With rev-vdW-DF2, we obtain for Ru(CO)4 adsorbed on Ru/Si-terminated CsCl-type RuSi(110) precovered with 3.1 N(CH3)2 per nm² (0.97 nm² cell) (remark: the surface itself rearranges) a net adsorbate charge (Bader partitioning of the electron density) of -0.78 e, a change in surface work function after adsorption of 1.14 eV and a wavenumber of the stiffest harmonic adsorbate mode of 1975 cm^-1.
With rev-vdW-DF2, we obtain for SiH2CH3 adsorbate on the Si-terminated (111) surface of CoSi2 precovered with 4.0 C₅H₅ per nm² (surface cell area 1.49 nm²) (remark: the layer has a lower arrangement that the search missed) a net adsorbate charge (Bader partitioning of the electron density) of -0.15 e, a change in surface work function after adsorption of -0.06 eV and a wavenumber of the stiffest harmonic adsorbate mode of 3079 cm^-1.
With rev-vdW-DF2, we obtain for CH3 adsorbed on Ru(0001) with a precoverage of 2.9 CH2CHCH2 nm⁻² (surface cell area 1.02 nm²) a net adsorbate charge (Bader partitioning of the electron density) of -0.33 e, a change in surface work function after adsorption of -0.15 eV and a wavenumber of the stiffest harmonic adsorbate mode of 2779 cm^-1.
With rev-vdW-DF2, we obtain for CH3CHI adsorbed on the Mo(110) surface with 2.3 preadsorbed acetylacetonate ligands per nm² (1.75 nm² cell, acac: acetylacetonate) (remark: an adsorbed state may be short-lived; the layer has a lower arrangement that the search missed) a net adsorbate charge (Bader partitioning of the electron density) of -0.48 e.